Calculated properties

Calculations on rhombohedral Rb4Y3InO8 (R-3m) with r²SCAN shifted to the HSE06 gap yield an ordinary refractive index at 589 nm of 1.90 and a refractive index n_c at 589 nm of 1.83.
Calculations on monoclinic Ag2Al2TeSe3 (C2) with r²SCAN+rVV10 shifted to the HSE06 gap yield a n(589 nm) at 6° from the a axis of 2.70, a real part of the refractive index for E ∥ b at 589 nm of 2.73 and a refractive index at 589 nm for light polarized nearly perpendicular to the ab plane of 2.76.
Calculations on trigonal ordered Ga0.5Al0.5N (P3m1) with r²SCAN shifted to the HSE06 gap yield an ordinary refractive index at 589 nm of 2.14 and a refractive index n_c at 589 nm of 2.17.
Calculations on trigonal MnSnVCl6 (P-31c) with r²SCAN+U+rVV10 shifted to the HSE06 gap yield an ordinary refractive index at 589 nm of 2.07 and a refractive index n_c at 589 nm of 2.08.
With r²SCAN shifted to the HSE06 gap, we obtain for trigonal GdCu2ScO4 (P-3m1) an ordinary refractive index at 589 nm of 2.31 and a refractive index n_c at 589 nm of 2.13.
Calculations on rhombohedral SrBi3Fe3TiO12 (R3) with r²SCAN+U shifted to the HSE06 gap yield an ordinary refractive index at 589 nm of 2.52 and a refractive index n_c at 589 nm of 2.42.
Calculations on GeV3O9 (Cc) with r²SCAN+U shifted to the HSE06 gap yield a n(589 nm) at 6° from the a axis of 2.43, a refractive index at 589 nm for light polarized nearly perpendicular to the ab plane of 2.93 and a real part of the refractive index for E ∥ b at 589 nm of 3.02.
With r²SCAN shifted to the HSE06 gap, we obtain for tetragonal BaPdF4 (I4/mcm) an ordinary refractive index at 589 nm of 1.60 and a refractive index n_c at 589 nm of 1.64.
With r²SCAN+rVV10 shifted to the HSE06 gap, we obtain for monoclinic FeTaTe3 (P21/m) a real part of the refractive index for E ∥ b at 589 nm of 2.80, a refractive index at 589 nm at 56° to the c axis of 3.28 and a n(589 nm) at 32° from the a axis of 4.07.
Calculations on orthorhombic Ca7HfN6 (Ibam) with r²SCAN shifted to the HSE06 gap yield a refractive index along the a axis at 589 nm of 2.52, a real part of the refractive index for E ∥ b at 589 nm of 2.49 and a refractive index n_c at 589 nm of 2.47.
With r²SCAN+U+rVV10 shifted to the HSE06 gap, we obtain for rhombohedral CsBiCo2Cl8 (R-3) an ordinary refractive index at 589 nm of 1.92 and a refractive index n_c at 589 nm of 1.94.
Calculations on orthorhombic TaNb2O7F (Cmmm) with r²SCAN shifted to the HSE06 gap yield a refractive index along the a axis at 589 nm of 2.20, a real part of the refractive index for E ∥ b at 589 nm of 2.17 and a refractive index n_c at 589 nm of 2.69.
With r²SCAN+rVV10 shifted to the HSE06 gap, we obtain for C7H14NNaO9P2 (P-1) a n(589 nm) at 40° from the a axis of 1.57, a n (λ = 589 nm, E at 47° to b) of 1.70 and a refractive index at 589 nm at 6° to the c axis of 1.73.
Calculations on LiInCl4 (C2/m) with r²SCAN+rVV10 shifted to the HSE06 gap yield a n(589 nm) at 6° from the a axis of 1.81, a real part of the refractive index for E ∥ b at 589 nm of 1.83 and a refractive index at 589 nm for light polarized nearly perpendicular to the ab plane of 1.86.
With r²SCAN shifted to the HSE06 gap, we obtain for monoclinic AgPtF6 (C2/m) a refractive index n_c at 589 nm of 0.50, a real part of the refractive index for E ∥ b at 589 nm of 0.73 and a refractive index along a* (λ = 589 nm) of 1.45.
With r²SCAN+rVV10 shifted to the HSE06 gap, we obtain for rhombohedral ZrHTeI (R3m) an ordinary refractive index at 589 nm of 3.71 and a refractive index n_c at 589 nm of 3.28.
With r²SCAN shifted to the HSE06 gap, we obtain for soluble anhydrite (CaSO4) (P6422) an ordinary refractive index at 589 nm of 1.55 and a refractive index n_c at 589 nm of 1.59. In the lab, it shows a refractive index of 1.501 (γ (soluble anhydrite), at 589 nm, in the basal plane) and a refractive index of 1.548 (γ, at 589 nm, along c).
Calculations on monoclinic LiAgBr4 (C2/c) with r²SCAN+rVV10 shifted to the HSE06 gap yield a n(589 nm) at 6° from the a axis of 1.92, a real part of the refractive index for E ∥ b at 589 nm of 3.01 and a refractive index at 589 nm for light polarized nearly perpendicular to the ab plane of 1.60.
Calculations on monoclinic KCoSnO4 (P2/m) with r²SCAN+U shifted to the HSE06 gap yield a n(589 nm, E ⊥ ab) of 1.80, a refractive index along the a axis at 589 nm of 1.97 and a real part of the refractive index for E ∥ b at 589 nm of 2.03.
With r²SCAN shifted to the HSE06 gap, we obtain for La2CdB10O19 (C2) a real part of the refractive index for E ∥ b at 589 nm of 1.69, a n(589 nm) at 38° from the a axis of 1.71 and a refractive index at 589 nm at 40° to the c axis of 1.75.
Calculations on trigonal Ba3NiGe2O8 (P-3m1) with r²SCAN+U shifted to the HSE06 gap yield an ordinary refractive index at 589 nm of 1.87 and a refractive index n_c at 589 nm of 1.92.
Calculations on Cs2PbIBrCl2 (I4mm) with r²SCAN+rVV10 shifted to the HSE06 gap yield an ordinary refractive index at 589 nm of 1.93 and a refractive index n_c at 589 nm of 2.00.
Calculations on orthorhombic CsYZnTe2Se (Cmcm) with r²SCAN+rVV10 shifted to the HSE06 gap yield a refractive index along the a axis at 589 nm of 2.90, a real part of the refractive index for E ∥ b at 589 nm of 2.61 and a refractive index n_c at 589 nm of 2.73.
Calculations on orthorhombic CuZrTiO5 (P212121) with r²SCAN shifted to the HSE06 gap yield a refractive index along the a axis at 589 nm of 2.16, a real part of the refractive index for E ∥ b at 589 nm of 2.29 and a refractive index n_c at 589 nm of 2.15.
With r²SCAN+rVV10 shifted to the HSE06 gap, we obtain for triclinic C15H18N2O5 (P-1) a refractive index along the a axis at 589 nm of 1.56, a n (λ = 589 nm, E at 58° to b) of 1.89 and a refractive index at 589 nm at 32° to the c axis of 2.39.
With r²SCAN+rVV10 shifted to the HSE06 gap, we obtain for monoclinic BiCdO2Cl (P21/m) a n(589 nm) at 23° from the a axis of 2.11, a real part of the refractive index for E ∥ b at 589 nm of 2.17 and a refractive index at 589 nm at 11° to the c axis of 2.19.
Calculations on NaAg2SbCl6 (R3) with r²SCAN+rVV10 shifted to the HSE06 gap yield an ordinary refractive index at 589 nm of 2.09 and a refractive index n_c at 589 nm of 2.04.
Calculations on rhombohedral TlIn2NpI6 (R3) with r²SCAN+rVV10 shifted to the HSE06 gap yield an ordinary refractive index at 589 nm of 2.25 and a refractive index n_c at 589 nm of 2.21.
Calculations on tetragonal FrK3H4 (I4/mmm) with r²SCAN+rVV10 shifted to the HSE06 gap yield an ordinary refractive index at 589 nm of 1.72 and a refractive index n_c at 589 nm of 1.70.
Calculations on orthorhombic BaBeS2 (Ama2) with r²SCAN shifted to the HSE06 gap yield a refractive index along the a axis at 589 nm of 2.26, a real part of the refractive index for E ∥ b at 589 nm of 2.20 and a refractive index n_c at 589 nm of 2.21.
With r²SCAN+U shifted to the HSE06 gap, we obtain for orthorhombic BiMnO4 (Cmcm) a refractive index along the a axis at 589 nm of 2.70, a real part of the refractive index for E ∥ b at 589 nm of 2.66 and a refractive index n_c at 589 nm of 2.41.
With r²SCAN shifted to the HSE06 gap, we obtain for monoclinic Li2Ag2MgCl6 (C2/m) a real part of the refractive index for E ∥ b at 589 nm of 1.81, a n(589 nm) at 6° from the a axis of 1.81 and a refractive index at 589 nm for light polarized nearly perpendicular to the ab plane of 1.85.